DFT results

Within r2SCAN+rVV10, the (10-10) surface of ScTi2Zn6 (space group P6/mmm) (19.1 Å film) is found to have a density of states N(E) averaged over approximately EF ± 0.2 eV of 0.885 states/eV per atom.

A (100)-oriented surface of magnesium iridium germanide MgIrGe (space group P4/nmm, #129) (film thickness 10.2 Å) was studied in BLYP (remark: doubtful: it includes the strain energy of another functional's geometry), where its E_surf equals 0.8 J m-2.

Within r2SCAN, the vanadium tin oxide V2SnO6 (space group Cm, #8) is found to have a net spin moment of 0.2 μ_B/atom.

Within HSE06, a slab cut parallel to the (10-10) plane of intermetallic Cu5Al (~8 Å thick ({11-20} of the parent hexagonal lattice), outermost Cu replaced by Ag) is found to have an electron work function of 4.0 eV.

N substituting for O in Ni3AuO (space group Pm-3m) (1 in 7) was studied in HISS, where its density of states N(E) averaged over approximately EF ± 0.4 eV equals 0.365 states/eV per atom.

Within PBEsol, a (311)-oriented surface of alpha-elemental tin (d_slab = 9.9 Å, hydrogen termination) is found to have a surface formation energy with respect to the bulk and H2 molecules of 0.575 J m-2.

Within MS-PBEl, Se substituting for Br in ScIBr (space group P21/m) (1 in 8) is found to have a density of states N(E) averaged over approximately EF ± 0.4 eV of 0.652 states/eV per atom.

Within PBEsol, a cobalt atom occupying an iron lattice site in iron manganese tin nitride Fe2MnSnN (space group P4/mmm, #123) (1 in every 12 substituted) (remark: doubtful) is found to have a lattice parameter a of 3.825 Å, a c-axis length of 3.811 Å, a ⟨d⟩ from the doped site to its 2 NNs of 1.906 Å and a relative change in mean atomic volume of -1.041 %.

Within LDA, a palladium atom occupying a nickel lattice site (12-fold site) in intermetallic MgNi3 (space group P-4m2, #115) (5.56% Pd doping) is found to have a density of states N(E) averaged over approximately EF ± 0.4 eV of 1.162 states/eV per atom.

A neutral Hf vacancy (site 6 of 6) in Hf6Ta2C5N3 (space group Pm) (32-atom cell) was studied in PBEsol, where its density of states N(E) averaged over approximately EF ± 0.4 eV equals 0.250 states/eV per atom.

intermetallic In12SnBi3 (space group P4/mmm, #123) was studied in rMS-RPBEl (remark: doubtful), where its density of states N(E) averaged over approximately EF ± 0.4 eV equals 0.460 states/eV per atom.

Within SOGGA, a (10-10)-oriented surface of intermetallic YbZnSn (space group P63mc, #186) (film thickness 15.9 Å) (remark: doubtful: it includes the strain energy of another functional's geometry) is found to have an E_surf of 1.5 J m-2.

A lutetium atom occupying a barium lattice site in barium lanthanum tantalum oxide Ba2LaTaO6 (space group R-3, #148) (1 in every 8 substituted) was studied in r2SCAN, where its calculated largest energy gap near the Fermi level equals 4.222 eV and its calculated energy separation between the highest filled and lowest empty states equals 0.000 eV.

A selenium atom occupying a bismuth lattice site (site 2 of 2) in barium bismuth oxide (BaBiO3) (space group P-1, #2) (1 in every 6 substituted) was studied in HSE06 (remark: doubtful: the cell isn't fully relaxed), where its energy of substitution equals 1.2 eV.

the cobalt indium sulfide Co4InS8 (space group F-43m, #216) was studied in PBEsol, where its density of states N(E) averaged over approximately EF ± 0.4 eV equals 0.689 states/eV per atom, its Hill-averaged shear modulus GH equals 18.90 GPa, its E_VRH equals 52.61 GPa, its elastic modulus C11 equals 105.0 GPa, its elastic modulus C12 equals 69.08 GPa and its elastic modulus C44 equals 19.55 GPa.

Au substituting for Pb (site 4 of 4) in Pb7S5Se2 (space group C2/m) (1 in 21) was studied in r2SCAN+SOC (remark: doubtful: it includes the strain energy of another functional's geometry), where its energy of substitution equals 1.9 eV.